DFT results

BN, sheet, +2.4% uniaxial strain along a shortest lattice vector, other dimensions held | LDA | total energy per atom referenced to zero strain 13.15 meV per atom | σ2D (uniaxial, tensile positive) 6.798 N/m
NaCuS (P4/nmm), +3% biaxial strain in the (001) plane, other dimensions held | LDA | total energy per atom referenced to zero strain 11.17 meV per atom | ⟨σ∥⟩ (tension positive) 3.724 GPa
InGaPAs (R3m), -1.5% biaxial strain in the (0001) plane | LDA | total energy per atom referenced to zero strain 5.001 meV per atom | ⟨σ∥⟩ (tension positive) -2.268 GPa
Ca2Ag3Ga3 (Pm), ε_biax = +3% in the (010) plane | PET-OMat-S (machine-learned potential) | total energy per atom referenced to zero strain 8.137 meV per atom | ⟨σ∥⟩ (tension positive) 1.959 GPa
C36 Laves phase NbCo2, +2.4% axial strain along [1-100] at fixed cross-section | MACE-MPA-0 (machine-learned potential) | total energy per atom referenced to zero strain 7.006 meV per atom | uniaxial stress σ (positive in tension) 7.125 GPa
HgB2TiO6 (R-3), -0.75% biaxial strain in the (0001) plane | MACE-MPA-0 (machine-learned potential) | total energy per atom referenced to zero strain 1.044 meV per atom | ⟨σ∥⟩ (tension positive) -2.050 GPa
Li2Zn2GaSb (Pm), biaxially strained by -3.6% in the (001) plane, cell otherwise fixed | SevenNet-l3i5 (machine-learned potential) | total energy per atom referenced to zero strain 17.69 meV per atom | ⟨σ∥⟩ (tension positive) -4.702 GPa
WTe2, sheet, +0.8% uniaxial strain in its plane, at right angles to a shortest lattice vector | CHGNet 0.3.0 (machine-learned potential) | total energy per atom referenced to zero strain 0.235 meV per atom | σ2D (uniaxial, tensile positive) 0.256 N/m